| compound | symmetry | case | theory | volume [Å^3/atom] |
|---|---|---|---|---|
| BaS2Y2 | I4/mmm, no. 139 | - | r2SCAN | 29 |
| Cd3HgS4 | R3m | +3% biaxial strain in the (11-20) plane | AM05 | 26 |
| AgAu4Sn3Sr2 | P-4m2, no. 115 | - | PBEsol | 24 |
| AgCuN4Sb2 | I-4, no. 82 | - | PBEsol | 14 |